Computed values

NdSbO₄(001) surface (P2₁/c, monoclinic) by r2SCAN -> E_surf 1.31 J/m^2
gamma-Au₅Zn₈(211) surface by r2SCAN (remark: perhaps lowered by a distortion) -> E_surf 0.96 J/m^2
BaAg₂GeS₄(211) surface (I-42m, tetragonal) by r²SCAN+rVV10 -> E_surf 0.62 J/m^2
AsPO₅(021) surface (P2₁2₁2₁, orthorhombic) by r2SCAN (remark: perhaps lowered by a distortion) -> E_surf 1.14 J/m^2
Ca₂VPt₇P₃(103) surface (I-4m2, tetragonal) by r2SCAN -> E_surf 1.44 J/m^2
LiSnTe₂(10-17) surface (R-3m, rhombohedral) by r²SCAN+rVV10 -> E_surf 0.41 J/m^2
CNSOF5 (P-1), (001) surface, another cut by r²SCAN+rVV10 -> E_surf 0.13 J/m^2
NiZnBi(331) surface (F-43m, cubic), without spin polarization by r2SCAN -> E_surf 0.81 J/m^2
PrCo₂Ge₂(001) surface (I4/mmm, tetragonal), without spin polarization by r2SCAN -> E_surf 1.35 J/m^2
BaPd₅As₂(110) surface (Immm, orthorhombic) by RPBE -> E_surf 0.52 J/m^2
TaNb4C4 (Cm), (10-1) surface by r2SCAN -> E_surf 2.09 J/m^2
LiSr2Zn (Amm2), (013) surface by r2SCAN -> E_surf 0.44 J/m^2
TiAl3-type Pd₃In(111) surface (I4/mmm, tetragonal) by r2SCAN -> E_surf 1.50 J/m^2
cubic CdIn₂S₄(311) surface by r²SCAN+rVV10 -> E_surf 0.70 J/m^2
Bi2MoO6 (Aea2), (131) surface by r2SCAN -> E_surf 0.56 J/m^2
RbLiMoO4 (Cc), (201) surface by r²SCAN+rVV10 -> E_surf 0.50 J/m^2